Simulation summary

At the RPBE on rescaled r²SCAN geometries level, the Cu-Cu pair (Cu on Al's site) in Al (aluminium) (Fm-3m, no. 225) (supercell size: 108 sites) (remark: not checked against measurements; takes r2SCAN's k-mesh correction, which is too large for this functional; may not be converged with the k-mesh; only an order of magnitude, with no vibrational entropy) shows a log10 of the equilibrium association constant K = [XY]/([X][Y]) in dilute solution at 100 °C (pair and free-solute concentrations per host atom) of 1.9 and a log10 of the equilibrium association constant K = [XY]/([X][Y]) in dilute solution at 400 °C (pair and free-solute concentrations per host atom) of 1.6. According to rev-vdW-DF2, HF adsorbed on Si-terminated MnP-type RhSi(011) (axes b < a < c) (remark: this method missed its lab check on binding energies) has a Gibbs free energy change on adsorption (harmonic) at 200 °C and 10 Pa of 0.62 eV, a Gibbs free energy change on adsorption (harmonic) at 300 °C and 10 Pa of 0.81 eV and a Gibbs free energy change on adsorption (harmonic) at 400 °C and 10 Pa of 1.00 eV. At the LAK level, O_i in a stack of amorphous SiO2 between Mo(110) electrodes at 1.8 excess O per square nanometre (interface #1, 1.2 Å from the electrode's outermost atomic layer, 8.9×10¹³/cm²) (remark: one site in one model) shows a number of electrons transferred from the defect to the electrode (Bader) of -1.07 and a Bader charge on O of -1.14 e. According to PBE0-D3(BJ), the gas-phase reaction WCl3(NMe2)3 → WCl3(NMe2)2 + NMe2 has a W-N bond distance to the departing ligand in the reactant complex of 1.968 Å, a summed Wiberg-Mayer bond order to the departing ligand of 1.08, a compliance-based force constant of the bond that breaks of 338 N/m, a net Bader charge on the leaving group in the reactant of -0.26 e and a non-ZPE-corrected dissociation energy to fragments in their unrelaxed geometries of 279 kJ mol⁻¹. According to optB86b-vdW, an antiparallel bilayer of BN sliding from Ab Ba to Ab Cb stacking (anion positions in capital letters, lowest atomic plane first) (remark: not checked against measurements; sensitive to the choice of valence shells) has an interlayer binding energy (in Ab Ba stacking) of 23.96 meV/Å², a sliding barrier (out of Ab Ba stacking) of 5.61 meV per unit cell, a sliding barrier per area (out of Ab Ba stacking) of 1.028 meV/Å², a sliding barrier (out of Ab Cb stacking) of 1.81 meV per unit cell and a peak interlayer shear stress (out of Ab Ba stacking) of 301 MPa. At the HSE06-D3//r²SCAN+rVV10 level, SiH3(NMe2) adsorbed on Si0.5Ge0.5(100), with OH on each dimer's Si and H on its Ge, on alternate sides of the row (non-dissociative adsorption, θ = 0.82 nm⁻²) (remark: not checked against measurements; one random arrangement of the alloy) shows a binding energy to the surface (negative if bound) of -0.75 eV. According to HSE06, a vacancy on the P sublattice (V_{P}) in zinc blende gallium monophosphide (charge -2, spin 1/2, about C2 symmetry, nucleus: Ga with 4 P at 2.37 to 2.39 Å, 4.26 Å from the atom with the most spin, mean of 2 alike) (remark: this charge is never the stable one) has a Voronoi spin population of the atom of 0.029 electrons, a spin-up minus spin-down s occupation in the atom's PAW sphere of 0.011 electrons, a PAW-sphere p spin population of the atom of 0.012 electrons and a d contribution to the site's PAW-sphere spin magnetisation of 0.002 electrons. At the HSE06 ΔSCF on r²SCAN+rVV10 geometries level, a Cl atom (bonded to Zr) of intact adsorbed ZrCl4 on bare β-Si3N4 (0001) surface (adsorbed at a surface density of 0.67 × 10¹⁴ per cm²) (remark: its lab check passed, but had no case like this; the surface is metastable, as it has a lower form) shows a Cl 2p3/2 BE (vs. E_vac of the adsorbate-free surface, one-point calibration to experiment) of 203.76 eV. At the CCSD(T)//ωB97X-D3(BJ) level, dissociative electron attachment to gas-phase (CF3)2CHOH yielding CF3CH(CF2)OH⁻ + F (parent molecule: hexafluoroisopropanol) (remark: not checked against measurements) shows a 0 K thermochemical threshold energy of 3.63 eV. At the PBE0-D3(BJ)//ωB97X-D3(BJ) level, the splitting of a free RuHF3 molecule into neutral RuHF2 and F fragments (remark: not checked against measurements; a ground state's spin is unsure) shows a bond dissociation energy at 0 K of 3.03 eV. According to B2GP-PLYP-D3(BJ)//ωB97X-D3(BJ), the gas-phase dissociative ionization e⁻ + TiFCl → TiF⁺ + Cl + 2 e⁻ (remark: not checked against measurements) has a 0 K thermochemical threshold energy of 11.89 eV. According to harmonic transition-state theory on optB88-vdW//rev-vdW-DF2, the elementary step CH3C(O)CHC(CH2)O* → CH3CCHC(CH2)O* + O* at the Ni/Si-terminated (111) surface of NiSi (remark: the same calculation in rev-vdW-DF2 missed its lab check on barriers; the barrier may be far too high, as the path may not begin at the reactant's lowest pose) has a log10 of the forward rate constant in s⁻¹ at 200 °C of 5.7, a log10 of the forward rate constant in s⁻¹ at 300 °C of 7.0, a log10 of the forward rate constant in s⁻¹ at 400 °C of 8.0 and a log10 k_b (s⁻¹ per site, unit coverages) at 300 °C of 0.5. At the RPBE//r²SCAN+rVV10 level, the etch step SF6(g) → 3 F (each on 1 Ti) + SF3 (on 1 Si) (SF6 breaking its S-F bond) on bare C54-TiSi2(001) (A = 1.57 nm² per surface cell) (remark: not checked against measurements; the surface is metastable, as it has a lower form) shows an energy of the product relative to the separated reactants of -6.13 eV. At the LDA level, t-phase (P42/nmc) HfO2 with Si dopants on 6.25% of cation sites filling adjacent cation planes in turn, planes normal to b in the polar phase (unstrained Hf30Si2O64 supercell) (remark: the same calculation in r2SCAN+rVV10 missed its lab check) shows a ΔE vs. Pca2_1 of -39.5 meV per formula unit. According to r²SCAN+rVV10//rev-vdW-DF2, the reaction C2H6* → C2H5* + H* on Mo(110) (remark: not checked against measurements) has a reaction energy with each species adsorbed separately of -0.92 eV. According to transition-state theory on rev-vdW-DF2//r²SCAN+rVV10, the reaction SiH2Cl2(g) → SiHCl2* + H* (dissociative adsorption) at two neighbouring atoms of a step's edge (bare C and bare C) on otherwise hydrogen-terminated 4H-SiC(0001) surface with steps one bilayer high (lateral cell area of 2.62 nm²) (remark: r2SCAN+rVV10 missed its lab check on barriers; a spin crossing wasn't calculated; its electronic state is in doubt) has a log10 of the rate in s⁻¹ per unoccupied site for gas-phase reactant at 1 Torr crossing the barrier at 1100 °C of 3.0, a log10 of the rate in s⁻¹ per unoccupied site for gas-phase reactant at 1 Torr crossing the barrier at 1350 °C of 3.1 and a log10 of the rate in s⁻¹ per unoccupied site for gas-phase reactant at 1 Torr crossing the barrier at 1600 °C of 3.1. According to scalar-relativistic CCSD(T), a free pair of neutral manganese and niobium atoms (lowest electronic state found, relative to the separated-atom limit) (remark: not checked against measurements) has a potential energy of interaction with the atoms 0.35 Å apart of 4591.2 eV, a potential energy of interaction with the atoms 0.4 Å apart of 3193.7 eV, a potential energy of interaction with the atoms 0.45 Å apart of 2292.3 eV, a potential energy of interaction with the atoms 0.5 Å apart of 1676.1 eV, a potential energy of interaction with the atoms 0.6 Å apart of 945.2 eV and a potential energy of interaction with the atoms 0.7 Å apart of 526.5 eV. At the r²SCAN level, the Cl dopant at the O site of amorphous In-Zn-O with cation ratio In:Zn = 1:5 (charge +1, as a chloride ion, with Cl bonded to Zn at 2.39 Å, Zn at 2.42 Å, Zn at 2.44 Å, In at 2.72 Å) (remark: a learned potential made the glass) shows a highest harmonic vibrational frequency of the defect atoms (host fixed) of 248 cm-1 and a Bader charge q_Bader of that Cl of -0.66 e. At the r²SCAN on r²SCAN+rVV10 geometries level, a free-standing (001) slab of polar orthorhombic (Pca21) HfO2 with 3 cation layers (polar c axis, bare surfaces) (remark: not checked against measurements; it may have no barrier to the lower form; only metastable) shows a vacuum level difference between the polar faces (positive minus negative) of -2.64 eV. At the HSE06 on r²SCAN geometries level, an O atom (bonded to 1 In and 2 Zn; to 1 In and 3 Zn without the defect; 2.36 Å from the defect) at an O vacancy (charge +2; the missing O was bonded to 1 Ga and 3 Zn; nearest metals Zn at 2.1 Å, Zn at 2.1 Å, Ga at 2.1 Å, Zn at 2.3 Å and Ga at 3.1 Å) in amorphous InGaZnO4 (remark: such values missed their lab check; a learned potential made the glass) shows a C_Q (e²qQ/h) of ¹⁷O of 3.00 MHz. At the HSE06 level, a C-for-Cd substitution (C_{Cd}) in wurtzite cadmium monosulfide (Δμ_i = 0 for all elements, relative to the elemental phases) (remark: not checked against measurements) shows a defect formation energy with E_F halfway between the VBM and CBM of 5.50 eV, a favoured charge state with the Fermi energy at the middle of the band gap of 1 e, an E_form at the VBM (q = +2) of 3.32 eV, an E_form at the VBM (q = +1) of 4.39 eV and an E_form at the VBM (q = 0) of 6.61 eV. At the HSE06 level, a vacancy of O in rutile TiO2 (P42/mnm) (charge 0, spin 1, about C1 symmetry, nucleus: O with 3 Ti at 1.88 to 2.03 Å, 2.03 Å from the atom with the most spin) (remark: the sign means little, as η is near 1) shows a nuclear quadrupole coupling constant of ¹⁷O of -1.25 MHz and a η_EFG of 0.97. According to ωB97M-V//ωB97X-D3(BJ), the splitting of a free ClCN molecule into neutral CCl and N fragments (parent molecule: cyanogen chloride) (remark: not checked against measurements) has a bond dissociation energy at 0 K of 7.92 eV. According to r²SCAN+rVV10 on rescaled rev-vdW-DF2 geometries, Al in place of one Mo atom 2.4 Å below the Si-terminated Mo3Si(110) surface (remark: the same calculation in rev-vdW-DF2 missed its lab check on pure metals) has a substitution energy of Al for Mo relative to bulk Al and bulk Mo of 0.67 eV and an E_segr from a like site at 4.1 Å depth to this site (negative if exothermic) of -0.06 eV. At the DD-r²SCAN level, Cr on Si's site in diamond cubic Si (Fd-3m) (net spin 2 μB at charge 0 and 3 μB at charge -1) (remark: may be a broken-symmetry spin state; such values missed their lab check) shows a vertical transition energy for radiative electron capture, initial charge state 0 of 0.10 eV, a vertical optical ionization energy, electron to the conduction band, initial charge state -1 of 0.38 eV, a photon energy of vertical emission on hole capture at charge -1, if radiative of 0.76 eV and a vertical photoionisation energy for hole release from charge state 0 of 1.05 eV. According to transition-state theory on r²SCAN-D4//PBE0-D3(BJ), the gas-phase reaction GaH2(OEt) → GaH + EtOH (remark: not checked against measurements) has a base-10 logarithm of the high-pressure limiting rate constant (in s⁻¹) at 200 °C of -10.8, a base-10 logarithm of the high-pressure limiting rate constant (in s⁻¹) at 300 °C of -6.6 and a base-10 logarithm of the high-pressure limiting rate constant (in s⁻¹) at 400 °C of -3.6. At the PBE0-D3(BJ)/SMD//B3LYP-D4 level, the aqueous cleavage of the Zn-O bond of Zn(OH)(H2O)2-OIn(OH)2(H2O) (a cluster model of an oxide of In, Ga, Zn or Sn, such as IGZO or ITO) by HF2⁻ (3 further explicit waters, etchant at 1 mol/L, a path on which the metal first binds the new group) (remark: this method missed its lab check; the change with temperature is unreliable; the metal has fewer neighbors than in many solids, so may react far more easily than its film; the metal may hold too few waters; ωB97M-V's barriers on metals are below measured ones; forms with a further bridge, which can be much lower, were left out) shows a log10(k_Eyring/s⁻¹) per bond at 80 °C with 1 mol/L etchant of 7.0. At the CCSD(T)//ωB97X-D3(BJ) level, the gas-phase ion-pair formation e⁻ + ZnH(SiMe3) → ZnH⁻ + SiMe3⁺ + e⁻ (remark: not checked against measurements) shows a 0 K thermochemical threshold energy of 8.41 eV. At the RPBE level, Co on Nb's site in Nb (Im-3m) shows a local magnetic moment on the solute atom of 0.0 μ_B and a defect-induced magnetic moment change ΔM of 0.0 μ_B. At the PBE0-D3(BJ) level, gaseous Mg(OH)2 shows a μ of 0.12 D, a HOMO level of -7.94 eV, a theoretical ε_LUMO − ε_HOMO of 6.76 eV, a ZPE of 62.4 kJ mol⁻¹, a S°_298 of 295 J/(mol K) and a harmonic wavenumber of the most intense infrared absorption of 199 cm-1. According to rev-vdW-DF2, the loss of one H atom from adsorbed CH3C(O)O to the Rh(111) surface, leaving CH2C(O)O* and H* (remark: not checked against measurements) has a reaction energy with each species adsorbed separately of 0.37 eV. According to PBE0-D3(BJ), the gas-phase reaction SnH3(NEt2) → SnH4 + EtN=CHMe has an absolute wavenumber of the transition state's imaginary normal mode of 1033 cm-1, a R_TS(C-H) for bond breaking of 1.499 Å, a R_TS(Sn-N) for bond breaking of 2.352 Å and a forming Sn-H bond length in the transition state of 1.947 Å.